Relaxed structures from a DFT study of the reaction O-AlMe(OiPr)* + H2O → O-Al(OH)(OiPr)* + CH4 (co-reactant's ligand exchange; following O-H* + AlMe2(OiPr) → O-AlMe(OiPr)* + CH4; the grafted Al is bonded to two O and one OH of the surface) on hydroxylated monoclinic ZrO2(001), with 7.5 bridging OH per nm²

They can include metastable forms, forms that only their symmetry keeps from distorting, and reference structures, such as a clean host or a free molecule. Many lattices were held, and may come from another functional. Learned potentials proposed many of the starting structures, and made any amorphous part.

A slab (1 Al, 4 C, 25 H, 73 O and 32 Zr atoms), relaxed in r2SCAN+rVV10 with the first 36 atoms held:
135
Lattice="10.2553 0 0 0 10.4642 0 0 0 27.5" pbc="T T F"
H 3.344 1.965 6.001
H 8.471 1.965 6.001
H 3.344 7.197 6
H 8.47 7.197 6.002
O 3.894 1.322 6.456
O 9.021 1.323 6.457
O 3.893 6.554 6.456
O 9.021 6.554 6.457
H 0.603 0.282 6.557
H 5.73 0.278 6.562
H 0.602 5.511 6.561
H 5.73 5.51 6.561
O 4.349 3.903 6.783
O 9.478 3.904 6.783
O 4.349 9.136 6.783
O 9.477 9.136 6.783
O 1.222 0.825 7.076
O 6.349 0.824 7.077
O 1.222 6.057 7.077
O 6.349 6.056 7.077
Zr 3.026 5.014 7.702
Zr 8.153 5.014 7.702
Zr 3.026 10.246 7.702
Zr 8.154 10.246 7.702
Zr 5.121 2.435 7.93
Zr 10.249 2.435 7.93
Zr 5.122 7.667 7.93
Zr 10.249 7.667 7.93
O 1.74 3.493 8.247
O 6.868 3.492 8.246
O 1.74 8.725 8.247
O 6.868 8.724 8.246
O 3.649 1.244 9.036
O 8.777 1.244 9.037
O 3.649 6.476 9.036
O 8.777 6.476 9.037
O 4.074 3.927 9.342
O 9.195 3.924 9.342
O 4.07 9.157 9.334
O 9.198 9.156 9.335
O 0.863 1.64 9.839
O 5.987 1.644 9.843
O 0.862 6.87 9.836
O 5.988 6.874 9.854
Zr 2.502 2.799 10.238
Zr 7.62 2.808 10.246
Zr 2.498 8.029 10.233
Zr 7.631 8.032 10.24
Zr 4.76 0.222 10.669
Zr 9.885 0.226 10.673
Zr 4.774 5.451 10.69
Zr 9.888 5.456 10.674
O 1.32 4.287 10.985
O 6.45 4.288 11.015
O 1.309 9.512 10.989
O 6.44 9.514 10.988
O 3.191 1.336 11.623
O 8.311 1.344 11.63
O 3.193 6.572 11.635
O 8.315 6.566 11.64
O 3.664 3.874 11.927
O 8.793 3.892 11.938
O 3.656 9.115 11.911
O 8.784 9.109 11.913
O 0.419 6.166 12.541
O 0.396 0.933 12.553
O 5.532 0.921 12.558
O 5.519 6.144 12.606
Zr 2.092 4.991 12.864
Zr 7.244 5 12.929
Zr 2.084 10.234 12.865
Zr 7.223 10.219 12.867
Zr 4.361 2.412 13.312
Zr 9.461 2.433 13.313
Zr 9.46 7.627 13.312
Zr 4.331 7.67 13.3
O 0.899 3.537 13.659
O 6.03 3.536 13.694
O 0.863 8.796 13.693
O 5.996 8.782 13.68
O 2.785 1.285 14.208
O 7.884 1.292 14.219
O 2.749 6.53 14.242
O 7.894 6.545 14.25
O 3.233 3.979 14.512
O 3.192 9.214 14.489
O 8.34 9.201 14.492
O 8.371 3.99 14.563
O 10.209 1.723 15.27
O 5.086 1.75 15.332
O 5.004 7.044 15.34
O 10.223 6.968 15.257
Zr 1.671 2.787 15.586
Zr 6.866 2.784 15.618
Zr 1.676 8.031 15.572
Zr 6.831 7.989 15.598
Zr 8.938 0.203 15.817
Zr 3.838 5.445 15.803
Zr 3.793 0.225 15.854
Zr 8.985 5.469 16.057
O 0.543 4.291 16.425
O 5.618 4.456 16.362
O 0.55 9.701 16.371
O 5.615 9.667 16.448
H 6.261 5.136 16.712
H 6.266 10.339 16.749
O 2.462 1.333 16.79
O 7.598 1.264 16.788
O 2.371 6.445 16.849
O 7.365 6.443 16.754
H 1.167 10.313 16.824
O 8.144 9.039 16.982
O 2.952 9.063 17.042
O 8.022 3.835 17.137
O 2.92 3.963 17.113
H 3.517 8.461 17.534
H 8.555 3.186 17.607
H 3.391 3.367 17.704
Al 1.369 5.209 17.774
O 9.978 6.059 17.921
H 7.934 9.087 17.918
H 8.499 7.27 18.584
H 0.368 8.513 18.729
C 9.375 6.777 19.012
C 0.076 7.833 19.534
C 1.952 4.751 19.602
H 8.166 5.108 19.614
H 3.04 4.882 19.684
H 1.765 3.686 19.803
H 0.98 7.383 19.953
C 8.87 5.81 20.068
H 9.853 8.421 20.324
H 1.509 5.301 20.433
H 9.685 5.245 20.525
H 8.347 6.358 20.858

A slab (1 Al, 4 C, 25 H, 73 O and 32 Zr atoms), relaxed in r2SCAN+rVV10 with the first 36 atoms held:
135
Lattice="10.2553 0 0 0 10.4642 0 0 0 27.5" pbc="T T F"
H 3.344 1.965 6.001
H 8.471 1.965 6.001
H 3.344 7.197 6
H 8.47 7.197 6.002
O 3.894 1.322 6.456
O 9.021 1.323 6.457
O 3.894 6.554 6.456
O 9.021 6.554 6.456
H 0.603 0.282 6.557
H 5.73 0.278 6.562
H 0.602 5.511 6.561
H 5.73 5.51 6.561
O 4.349 3.903 6.783
O 9.478 3.904 6.783
O 4.349 9.136 6.783
O 9.477 9.136 6.783
O 1.222 0.825 7.076
O 6.349 0.824 7.078
O 1.222 6.057 7.077
O 6.349 6.056 7.077
Zr 3.026 5.014 7.702
Zr 8.153 5.014 7.702
Zr 3.026 10.246 7.702
Zr 8.154 10.246 7.702
Zr 5.121 2.435 7.93
Zr 10.249 2.435 7.93
Zr 5.122 7.667 7.93
Zr 10.249 7.667 7.93
O 1.74 3.493 8.247
O 6.868 3.492 8.246
O 1.74 8.725 8.247
O 6.868 8.724 8.246
O 3.649 1.244 9.036
O 8.777 1.244 9.037
O 3.649 6.476 9.036
O 8.777 6.476 9.036
O 4.074 3.927 9.342
O 9.195 3.924 9.342
O 4.069 9.156 9.335
O 9.198 9.155 9.334
O 0.865 1.637 9.837
O 5.987 1.644 9.844
O 0.862 6.867 9.837
O 5.988 6.874 9.853
Zr 2.501 2.799 10.238
Zr 7.621 2.808 10.246
Zr 2.499 8.027 10.235
Zr 7.631 8.032 10.24
Zr 4.759 0.223 10.669
Zr 9.886 0.225 10.672
Zr 4.774 5.451 10.69
Zr 9.887 5.456 10.674
O 1.317 4.285 10.99
O 6.45 4.289 11.012
O 1.307 9.506 10.994
O 6.439 9.513 10.988
O 3.19 1.336 11.622
O 8.312 1.342 11.63
O 3.192 6.571 11.638
O 8.315 6.566 11.638
O 3.662 3.876 11.927
O 8.793 3.888 11.938
O 3.655 9.114 11.913
O 8.785 9.108 11.912
O 0.401 0.935 12.548
O 0.418 6.169 12.546
O 5.531 0.924 12.557
O 5.521 6.146 12.603
Zr 2.089 4.989 12.867
Zr 7.246 5.001 12.926
Zr 2.085 10.234 12.866
Zr 7.221 10.22 12.867
Zr 4.362 2.415 13.31
Zr 9.46 2.424 13.314
Zr 9.458 7.632 13.314
Zr 4.334 7.668 13.303
O 0.896 3.534 13.664
O 6.028 3.544 13.692
O 0.857 8.807 13.711
O 5.989 8.786 13.682
O 2.789 1.284 14.207
O 7.882 1.295 14.22
O 2.747 6.531 14.248
O 7.898 6.542 14.246
O 3.232 3.98 14.512
O 3.192 9.214 14.493
O 8.327 9.21 14.482
O 8.374 3.986 14.562
O 10.222 1.693 15.27
O 5.082 1.763 15.328
O 5.011 7.035 15.342
O 10.22 6.975 15.268
Zr 1.674 2.775 15.586
Zr 6.864 2.788 15.615
Zr 1.682 8.027 15.576
Zr 6.835 7.999 15.604
Zr 8.922 0.202 15.836
Zr 3.837 5.443 15.806
Zr 3.806 0.227 15.852
Zr 8.992 5.459 16.046
O 0.543 4.286 16.422
O 5.62 4.462 16.372
O 0.507 9.647 16.433
O 5.635 9.666 16.433
H 6.26 5.125 16.742
O 2.477 1.329 16.788
O 7.595 1.284 16.784
O 7.412 6.474 16.759
O 2.369 6.439 16.858
H 1.131 10.237 16.9
H 6.264 10.273 16.875
O 2.952 9.066 17.042
O 8.113 9.071 17.044
O 8.02 3.846 17.137
O 2.921 3.956 17.111
H 8.729 8.471 17.477
H 8.536 3.19 17.615
H 3.507 8.47 17.553
H 3.388 3.356 17.7
Al 1.364 5.196 17.776
O 9.981 6.071 17.928
H 8.454 7.19 18.687
H 0.342 8.466 18.906
C 9.357 6.697 19.066
C 1.907 4.674 19.599
H 8.176 4.974 19.565
H 2.999 4.737 19.695
C 0.029 7.74 19.665
H 1.656 3.617 19.769
C 8.869 5.658 20.061
H 0.927 7.283 20.086
H 1.491 5.226 20.443
H 9.693 5.082 20.485
H 9.772 8.284 20.464
H 8.336 6.151 20.879

A slab (1 Al, 4 C, 25 H, 73 O and 32 Zr atoms), relaxed in r2SCAN+rVV10 with the first 36 atoms held:
135
Lattice="10.2553 0 0 0 10.4642 0 0 0 27.5" pbc="T T F"
H 3.344 1.965 6.001
H 8.471 1.965 6.001
H 3.344 7.197 6
H 8.47 7.197 6.002
O 3.894 1.322 6.456
O 9.021 1.323 6.457
O 3.893 6.554 6.456
O 9.021 6.554 6.457
H 0.603 0.282 6.557
H 5.73 0.278 6.562
H 0.602 5.511 6.561
H 5.73 5.51 6.561
O 4.349 3.903 6.783
O 9.478 3.904 6.783
O 4.349 9.136 6.783
O 9.477 9.136 6.783
O 1.222 0.825 7.076
O 6.349 0.824 7.077
O 1.222 6.057 7.077
O 6.349 6.056 7.077
Zr 3.026 5.014 7.702
Zr 8.153 5.014 7.702
Zr 3.026 10.246 7.702
Zr 8.154 10.246 7.702
Zr 5.121 2.435 7.93
Zr 10.249 2.435 7.93
Zr 5.122 7.667 7.93
Zr 10.249 7.667 7.93
O 1.74 3.493 8.247
O 6.868 3.492 8.246
O 1.74 8.725 8.247
O 6.868 8.724 8.246
O 3.649 1.244 9.036
O 8.777 1.244 9.037
O 3.649 6.476 9.036
O 8.777 6.476 9.037
O 4.074 3.927 9.342
O 9.195 3.924 9.342
O 4.069 9.156 9.335
O 9.199 9.155 9.333
O 0.864 1.637 9.837
O 5.987 1.644 9.843
O 0.862 6.868 9.837
O 5.988 6.874 9.854
Zr 2.501 2.799 10.237
Zr 7.621 2.807 10.246
Zr 2.499 8.028 10.235
Zr 7.631 8.032 10.24
Zr 4.759 0.223 10.669
Zr 9.886 0.225 10.672
Zr 4.774 5.451 10.69
Zr 9.887 5.456 10.674
O 1.317 4.285 10.989
O 6.45 4.288 11.012
O 1.308 9.507 10.993
O 6.44 9.513 10.988
O 3.19 1.335 11.621
O 8.312 1.341 11.63
O 3.192 6.571 11.638
O 8.315 6.565 11.638
O 3.662 3.875 11.927
O 8.793 3.887 11.938
O 3.656 9.114 11.913
O 8.785 9.107 11.911
O 0.401 0.934 12.547
O 0.417 6.168 12.546
O 5.532 0.923 12.558
O 5.52 6.144 12.603
Zr 2.088 4.988 12.867
Zr 7.246 5 12.926
Zr 2.086 10.233 12.866
Zr 7.221 10.219 12.867
Zr 4.362 2.414 13.31
Zr 9.46 2.423 13.314
Zr 9.458 7.631 13.313
Zr 4.333 7.666 13.303
O 0.896 3.532 13.663
O 6.028 3.542 13.692
O 0.858 8.806 13.71
O 5.989 8.783 13.681
O 2.789 1.283 14.207
O 7.883 1.294 14.219
O 2.746 6.529 14.248
O 7.897 6.541 14.246
O 3.231 3.979 14.512
O 3.192 9.212 14.493
O 8.327 9.208 14.482
O 8.374 3.985 14.561
O 10.222 1.691 15.27
O 5.083 1.76 15.327
O 5.01 7.033 15.342
O 10.219 6.974 15.267
Zr 1.673 2.774 15.586
Zr 6.865 2.785 15.615
Zr 1.682 8.025 15.575
Zr 6.835 7.996 15.604
Zr 8.923 0.199 15.836
Zr 3.837 5.442 15.805
Zr 3.806 0.225 15.852
Zr 8.992 5.457 16.045
O 0.544 4.286 16.421
O 5.619 4.458 16.373
O 0.507 9.646 16.432
O 5.634 9.664 16.433
H 6.259 5.122 16.742
O 2.477 1.328 16.788
O 7.595 1.28 16.783
O 7.412 6.47 16.759
O 2.369 6.438 16.858
H 1.131 10.234 16.901
H 6.263 10.27 16.875
O 2.95 9.065 17.043
O 8.113 9.067 17.043
O 8.02 3.842 17.136
O 2.921 3.956 17.112
H 3.507 8.468 17.55
H 8.73 8.466 17.473
H 8.535 3.187 17.617
H 3.389 3.356 17.701
Al 1.364 5.197 17.776
O 9.98 6.071 17.926
H 8.461 7.197 18.69
H 0.355 8.457 18.911
C 9.36 6.695 19.066
C 1.903 4.673 19.599
H 8.164 4.981 19.555
H 2.995 4.744 19.7
C 0.041 7.73 19.668
H 1.661 3.612 19.76
C 8.863 5.655 20.056
H 0.938 7.266 20.083
H 1.479 5.216 20.445
H 9.682 5.069 20.476
H 9.79 8.275 20.471
H 8.335 6.149 20.876

A slab (1 Al, 4 C, 27 H, 74 O and 32 Zr atoms), relaxed in r2SCAN+rVV10 with the first 36 atoms held:
138
Lattice="10.2553 0 0 0 10.4642 0 0 0 27.5" pbc="T T F"
H 3.344 1.965 6.001
H 8.471 1.965 6.001
H 3.344 7.197 6
H 8.47 7.197 6.002
O 3.894 1.322 6.456
O 9.021 1.323 6.457
O 3.894 6.554 6.456
O 9.021 6.554 6.456
H 0.603 0.282 6.557
H 5.73 0.278 6.562
H 0.602 5.511 6.561
H 5.73 5.51 6.561
O 4.349 3.903 6.783
O 9.478 3.904 6.783
O 4.349 9.136 6.783
O 9.477 9.136 6.783
O 1.222 0.825 7.076
O 6.349 0.824 7.078
O 1.222 6.057 7.077
O 6.349 6.056 7.077
Zr 3.026 5.014 7.702
Zr 8.153 5.014 7.702
Zr 3.026 10.246 7.702
Zr 8.154 10.246 7.702
Zr 5.121 2.435 7.93
Zr 10.249 2.435 7.93
Zr 5.122 7.667 7.93
Zr 10.249 7.667 7.93
O 1.74 3.493 8.247
O 6.868 3.492 8.246
O 1.74 8.725 8.247
O 6.868 8.724 8.246
O 3.649 1.244 9.036
O 8.777 1.244 9.037
O 3.649 6.476 9.036
O 8.777 6.476 9.036
O 9.202 3.928 9.345
O 4.073 9.155 9.329
O 9.196 9.152 9.333
O 4.067 3.922 9.354
O 0.86 1.646 9.843
O 5.999 1.634 9.82
O 5.995 6.859 9.834
O 0.86 6.877 9.851
Zr 7.625 2.803 10.236
Zr 2.505 8.032 10.234
Zr 7.629 8.024 10.237
Zr 2.486 2.814 10.253
Zr 4.76 0.235 10.66
Zr 9.884 0.218 10.665
Zr 4.767 5.456 10.684
Zr 9.911 5.452 10.689
O 1.346 4.313 11.006
O 6.438 4.269 11.011
O 1.31 9.508 10.984
O 6.433 9.509 10.983
O 3.184 1.347 11.63
O 8.322 1.346 11.619
O 8.332 6.565 11.642
O 3.192 6.574 11.651
O 8.796 3.887 11.932
O 3.658 9.123 11.896
O 8.776 9.104 11.916
O 3.67 3.903 11.984
O 0.399 0.915 12.537
O 5.548 0.974 12.514
O 5.564 6.19 12.532
O 0.418 6.146 12.602
Zr 2.097 10.238 12.849
Zr 7.228 4.987 12.894
Zr 7.207 10.227 12.856
Zr 2.128 5.005 12.953
Zr 4.35 2.419 13.333
Zr 9.487 2.418 13.288
Zr 9.448 7.628 13.313
Zr 4.345 7.653 13.285
O 0.961 3.473 13.606
O 5.995 3.576 13.715
O 0.844 8.806 13.692
O 5.967 8.846 13.695
O 2.774 1.288 14.222
O 7.912 1.281 14.201
O 7.883 6.515 14.25
O 2.779 6.571 14.285
O 8.35 3.966 14.532
O 3.195 9.232 14.462
O 8.326 9.198 14.49
O 3.243 3.991 14.684
O 5.145 1.628 15.235
O 10.254 1.681 15.238
O 5.126 6.962 15.189
O 10.152 7.023 15.336
Zr 1.668 8.051 15.532
Zr 6.866 2.728 15.569
Zr 1.708 2.755 15.558
Zr 6.85 8.038 15.608
Zr 8.959 0.198 15.826
Zr 3.827 0.19 15.85
Zr 8.876 5.458 15.96
Zr 3.964 5.586 16.056
O 0.421 4.296 16.181
O 0.55 9.687 16.441
O 5.487 4.138 16.458
O 5.646 9.636 16.478
O 7.653 1.295 16.779
O 2.548 1.353 16.803
O 2.209 6.473 16.803
O 7.473 6.576 16.812
H 6.276 10.22 16.943
H 1.178 10.283 16.895
O 3.01 8.99 16.997
O 7.931 3.881 17.122
O 8.145 9.12 17.076
H 5.998 4.475 17.211
O 2.582 4.007 17.431
Al 1.235 5.196 17.431
H 3.56 8.349 17.476
H 8.721 8.456 17.466
H 8.472 3.239 17.592
O 4.631 6.341 17.831
H 5.587 6.446 17.941
H 3.015 3.409 18.045
O 10.005 5.738 18.145
H 0.516 8.274 18.64
H 8.611 7.021 18.862
C 9.549 6.572 19.217
C 0.31 7.657 19.52
H 3.343 5.548 19.707
H 1.257 7.22 19.854
H 8.525 4.918 20.13
H 1.933 4.535 20.2
H 10.197 8.314 20.313
C 9.222 5.708 20.419
C 2.922 4.903 20.482
H 3.582 4.047 20.63
H 10.127 5.249 20.829
H 8.759 6.309 21.207
H 2.831 5.455 21.417

A slab (1 Al, 4 C, 27 H, 74 O and 32 Zr atoms), relaxed in r2SCAN+rVV10 with the first 36 atoms held:
138
Lattice="10.2553 0 0 0 10.4642 0 0 0 27.5" pbc="T T F"
H 3.344 1.965 6.001
H 8.471 1.965 6.001
H 3.344 7.197 6
H 8.47 7.197 6.002
O 3.894 1.322 6.456
O 9.021 1.323 6.457
O 3.894 6.554 6.456
O 9.021 6.554 6.456
H 0.603 0.282 6.557
H 5.73 0.278 6.562
H 0.602 5.511 6.561
H 5.73 5.51 6.561
O 4.349 3.903 6.783
O 9.478 3.904 6.783
O 4.349 9.136 6.783
O 9.477 9.136 6.783
O 1.222 0.825 7.076
O 6.349 0.824 7.078
O 1.222 6.057 7.077
O 6.349 6.056 7.077
Zr 3.026 5.014 7.702
Zr 8.153 5.014 7.702
Zr 3.026 10.246 7.702
Zr 8.154 10.246 7.702
Zr 5.121 2.435 7.93
Zr 10.249 2.435 7.93
Zr 5.122 7.667 7.93
Zr 10.249 7.667 7.93
O 1.74 3.493 8.247
O 6.868 3.492 8.246
O 1.74 8.725 8.247
O 6.868 8.724 8.246
O 3.649 1.244 9.036
O 8.777 1.244 9.037
O 3.649 6.476 9.036
O 8.777 6.476 9.036
O 9.202 3.928 9.345
O 4.073 9.155 9.329
O 9.195 9.152 9.334
O 4.067 3.921 9.354
O 0.86 1.646 9.843
O 6 1.633 9.82
O 5.995 6.859 9.834
O 0.86 6.878 9.85
Zr 7.625 2.802 10.236
Zr 2.505 8.032 10.235
Zr 7.629 8.024 10.237
Zr 2.486 2.814 10.253
Zr 4.76 0.235 10.66
Zr 9.884 0.218 10.665
Zr 4.767 5.456 10.684
Zr 9.911 5.452 10.689
O 1.346 4.313 11.005
O 6.437 4.267 11.011
O 1.31 9.508 10.985
O 6.433 9.508 10.983
O 3.184 1.347 11.63
O 8.323 1.345 11.619
O 8.332 6.565 11.642
O 3.192 6.574 11.65
O 8.796 3.887 11.931
O 3.658 9.123 11.896
O 8.776 9.104 11.916
O 3.67 3.902 11.984
O 0.4 0.915 12.537
O 5.548 0.973 12.514
O 5.564 6.189 12.532
O 0.418 6.146 12.602
Zr 2.097 10.238 12.849
Zr 7.228 4.986 12.894
Zr 7.207 10.226 12.857
Zr 2.128 5.005 12.953
Zr 4.35 2.419 13.333
Zr 9.487 2.417 13.288
Zr 9.449 7.627 13.314
Zr 4.345 7.652 13.285
O 0.962 3.472 13.605
O 5.996 3.576 13.716
O 0.843 8.807 13.693
O 5.966 8.846 13.696
O 2.775 1.287 14.221
O 7.913 1.28 14.201
O 7.883 6.514 14.25
O 2.779 6.57 14.285
O 8.35 3.965 14.532
O 3.195 9.231 14.462
O 8.326 9.196 14.49
O 3.244 3.991 14.684
O 5.146 1.627 15.235
O 0.001 1.679 15.237
O 5.127 6.96 15.189
O 10.153 7.021 15.336
Zr 1.668 8.051 15.533
Zr 6.867 2.726 15.569
Zr 1.71 2.754 15.558
Zr 6.85 8.037 15.609
Zr 8.961 0.196 15.827
Zr 3.828 0.189 15.851
Zr 8.876 5.457 15.959
Zr 3.965 5.585 16.055
O 0.423 4.296 16.179
O 0.551 9.685 16.445
O 5.489 4.138 16.457
O 5.648 9.636 16.479
O 7.653 1.292 16.779
O 2.549 1.351 16.803
O 2.21 6.472 16.803
O 7.473 6.574 16.812
H 6.278 10.222 16.941
H 1.179 10.279 16.9
O 3.013 8.988 16.996
O 7.933 3.878 17.121
O 8.147 9.118 17.076
H 5.997 4.476 17.211
O 2.582 4.007 17.431
Al 1.236 5.195 17.43
H 3.561 8.347 17.478
H 8.727 8.453 17.461
H 8.472 3.236 17.594
O 4.633 6.339 17.831
H 5.589 6.445 17.941
H 3.016 3.414 18.05
O 10.008 5.737 18.144
H 0.566 8.244 18.694
H 8.63 7.037 18.864
C 9.553 6.563 19.224
C 0.331 7.62 19.561
H 3.38 5.498 19.708
H 1.263 7.157 19.907
H 8.475 4.919 20.094
H 1.932 4.556 20.229
C 9.19 5.683 20.405
H 10.219 8.272 20.359
H 3.566 3.937 20.546
C 2.958 4.841 20.473
H 10.079 5.191 20.812
H 8.738 6.28 21.201
H 2.954 5.35 21.437

A slab (1 Al, 4 C, 27 H, 74 O and 32 Zr atoms), relaxed in r2SCAN+rVV10 with the first 36 atoms held:
138
Lattice="10.2553 0 0 0 10.4642 0 0 0 27.5" pbc="T T F"
H 3.344 1.965 6.001
H 8.471 1.965 6.001
H 3.344 7.197 6
H 8.47 7.197 6.002
O 3.894 1.322 6.456
O 9.021 1.323 6.457
O 3.894 6.554 6.456
O 9.021 6.554 6.456
H 0.603 0.282 6.557
H 5.73 0.278 6.562
H 0.602 5.511 6.561
H 5.73 5.51 6.561
O 4.349 3.903 6.783
O 9.478 3.904 6.783
O 4.349 9.136 6.783
O 9.477 9.136 6.783
O 1.222 0.825 7.076
O 6.349 0.824 7.078
O 1.222 6.057 7.077
O 6.349 6.056 7.077
Zr 3.026 5.014 7.702
Zr 8.153 5.014 7.702
Zr 3.026 10.246 7.702
Zr 8.154 10.246 7.702
Zr 5.121 2.435 7.93
Zr 10.249 2.435 7.93
Zr 5.122 7.667 7.93
Zr 10.249 7.667 7.93
O 1.74 3.493 8.247
O 6.868 3.492 8.246
O 1.74 8.725 8.247
O 6.868 8.724 8.246
O 3.649 1.244 9.036
O 8.777 1.244 9.037
O 3.649 6.476 9.036
O 8.777 6.476 9.036
O 9.203 3.931 9.33
O 4.075 9.157 9.332
O 9.198 9.151 9.33
O 4.071 3.926 9.353
O 5.99 1.644 9.837
O 0.853 1.664 9.862
O 0.85 6.895 9.86
O 5.981 6.874 9.858
Zr 7.624 2.81 10.229
Zr 2.509 8.027 10.237
Zr 7.627 8.026 10.236
Zr 2.496 2.813 10.256
Zr 4.761 0.23 10.665
Zr 9.895 0.207 10.663
Zr 4.755 5.454 10.701
Zr 9.902 5.452 10.672
O 1.36 4.343 10.972
O 6.447 4.294 10.996
O 1.338 9.525 10.968
O 6.441 9.516 10.983
O 3.192 1.347 11.635
O 8.317 1.342 11.616
O 8.33 6.57 11.629
O 3.185 6.579 11.655
O 8.802 3.877 11.887
O 3.674 9.116 11.914
O 8.784 9.109 11.906
O 3.67 3.896 11.973
O 5.534 0.928 12.547
O 0.37 0.842 12.558
O 0.386 6.108 12.618
O 5.535 6.155 12.6
Zr 2.072 4.963 12.936
Zr 7.255 4.998 12.881
Zr 2.111 10.234 12.863
Zr 7.211 10.221 12.862
Zr 9.465 2.398 13.242
Zr 4.372 2.422 13.333
Zr 4.34 7.668 13.303
Zr 9.479 7.664 13.303
O 1.008 3.333 13.49
O 6.051 3.542 13.673
O 0.92 8.766 13.665
O 6.002 8.782 13.687
O 2.791 1.262 14.243
O 7.9 1.287 14.205
O 7.922 6.531 14.23
O 2.791 6.513 14.266
O 8.415 3.985 14.468
O 3.227 9.209 14.508
O 8.332 9.213 14.479
O 3.281 3.927 14.627
O 10.201 1.689 15.227
O 5.17 1.723 15.279
O 10.153 7.169 15.324
O 5.052 7.035 15.364
Zr 1.607 2.714 15.562
Zr 6.935 2.777 15.58
Zr 1.719 8.034 15.581
Zr 6.869 7.995 15.611
O 0.776 4.629 15.749
Zr 8.932 0.18 15.84
Zr 3.898 5.454 15.839
Zr 3.867 0.249 15.857
Zr 9.033 5.488 15.892
O 5.717 4.44 16.345
O 0.554 9.697 16.423
O 5.668 9.655 16.452
O 7.61 1.263 16.773
O 2.721 1.517 16.829
H 6.342 5.088 16.757
O 7.509 6.49 16.759
O 2.386 6.486 16.85
H 6.298 10.27 16.882
O 8.224 3.833 17.013
H 1.153 10.174 17.018
O 2.949 9.136 17.076
O 8.146 9.062 17.073
Al 1.38 4.987 17.395
H 8.739 8.392 17.428
H 8.873 3.281 17.473
O 3.111 4.314 17.519
H 3.503 8.529 17.576
O 0.809 3.21 17.711
H 3.311 3.375 17.67
O 10.147 5.837 17.88
H 1.257 2.636 18.342
H 0.154 8.296 18.821
H 8.58 6.571 18.942
C 9.625 6.293 19.13
H 2.886 1.593 19.48
C 0.156 7.512 19.585
H 9.11 4.304 19.789
H 1.202 7.243 19.776
H 3.188 3.206 20.178
C 9.664 5.172 20.152
H 0.445 4.866 20.347
C 2.793 2.209 20.376
H 9.99 7.926 20.505
H 1.745 2.284 20.671
H 9.228 5.497 21.1
H 3.359 1.753 21.187

A slab (1 Al, 4 C, 27 H, 74 O and 32 Zr atoms), relaxed in r2SCAN+rVV10 with the first 36 atoms held:
138
Lattice="10.2553 0 0 0 10.4642 0 0 0 27.5" pbc="T T F"
H 3.344 1.965 6.001
H 8.471 1.965 6.001
H 3.344 7.197 6
H 8.47 7.197 6.002
O 3.894 1.322 6.456
O 9.021 1.323 6.457
O 3.893 6.554 6.456
O 9.021 6.554 6.457
H 0.603 0.282 6.557
H 5.73 0.278 6.562
H 0.602 5.511 6.561
H 5.73 5.51 6.561
O 4.349 3.903 6.783
O 9.478 3.904 6.783
O 4.349 9.136 6.783
O 9.477 9.136 6.783
O 1.222 0.825 7.076
O 6.349 0.824 7.077
O 1.222 6.057 7.077
O 6.349 6.056 7.077
Zr 3.026 5.014 7.702
Zr 8.153 5.014 7.702
Zr 3.026 10.246 7.702
Zr 8.154 10.246 7.702
Zr 5.121 2.435 7.93
Zr 10.249 2.435 7.93
Zr 5.122 7.667 7.93
Zr 10.249 7.667 7.93
O 1.74 3.493 8.247
O 6.868 3.492 8.246
O 1.74 8.725 8.247
O 6.868 8.724 8.246
O 3.649 1.244 9.036
O 8.777 1.244 9.037
O 3.649 6.476 9.036
O 8.777 6.476 9.037
O 4.071 3.926 9.346
O 9.2 3.925 9.343
O 4.068 9.156 9.332
O 9.201 9.154 9.33
O 0.866 1.637 9.835
O 5.987 1.649 9.842
O 0.865 6.866 9.839
O 5.986 6.878 9.853
Zr 2.497 2.803 10.242
Zr 7.623 2.808 10.243
Zr 2.5 8.03 10.234
Zr 7.634 8.03 10.237
Zr 4.758 0.225 10.666
Zr 9.887 0.224 10.667
Zr 4.776 5.452 10.688
Zr 9.896 5.454 10.682
O 1.322 4.284 11.006
O 6.461 4.3 10.997
O 1.305 9.504 10.994
O 6.444 9.52 10.973
O 3.187 1.341 11.625
O 8.316 1.342 11.623
O 3.192 6.573 11.645
O 8.32 6.564 11.644
O 3.665 3.882 11.942
O 8.8 3.888 11.938
O 3.653 9.117 11.905
O 8.785 9.105 11.903
O 0.406 0.941 12.54
O 5.524 0.918 12.549
O 5.526 6.141 12.592
O 0.425 6.169 12.56
Zr 7.222 10.226 12.849
Zr 2.109 4.996 12.894
Zr 7.243 4.992 12.919
Zr 2.088 10.236 12.864
Zr 4.356 2.413 13.316
Zr 9.478 2.429 13.309
Zr 9.455 7.628 13.312
Zr 4.33 7.66 13.293
O 6.06 3.494 13.64
O 0.909 3.544 13.68
O 0.841 8.816 13.712
O 5.992 8.788 13.659
O 2.777 1.289 14.215
O 7.908 1.288 14.206
O 2.747 6.543 14.271
O 7.886 6.535 14.261
O 3.187 9.218 14.48
O 8.324 9.212 14.465
O 3.25 4.002 14.562
O 8.381 3.987 14.562
O 5.101 1.719 15.295
O 10.238 1.693 15.266
O 5.026 7.038 15.278
O 10.177 6.993 15.285
Zr 6.878 2.744 15.574
Zr 1.68 2.801 15.598
Zr 1.665 8.031 15.572
Zr 6.832 8.015 15.562
Zr 3.8 0.22 15.847
Zr 8.948 0.192 15.823
Zr 3.844 5.507 15.892
Zr 8.954 5.459 16.05
O 5.607 4.36 16.25
O 0.482 4.275 16.446
O 5.644 9.659 16.414
O 0.524 9.66 16.458
H 6.244 4.973 16.679
O 7.618 1.258 16.774
O 2.499 1.351 16.799
O 2.25 6.444 16.837
O 7.325 6.46 16.781
H 6.276 10.274 16.841
H 1.149 10.254 16.917
O 2.982 9.038 17.028
O 8.131 9.042 17.016
O 7.968 3.838 17.136
O 2.871 3.99 17.162
H 8.759 8.438 17.424
H 3.571 8.423 17.483
H 8.511 3.188 17.594
H 3.307 3.341 17.724
Al 1.303 5.209 17.783
H 5.822 6.461 17.788
O 9.904 6.061 17.95
O 4.837 6.433 17.911
H 8.366 7.177 18.68
H 4.65 6.017 18.761
H 0.233 8.486 18.867
C 9.274 6.703 19.07
C 1.861 4.769 19.635
H 8.14 4.958 19.601
C 10.177 7.783 19.646
H 2.956 4.752 19.724
H 1.545 3.743 19.878
C 8.805 5.677 20.088
H 0.823 7.358 20.092
H 1.494 5.398 20.448
H 9.644 8.346 20.418
H 9.641 5.134 20.532
H 8.253 6.173 20.892
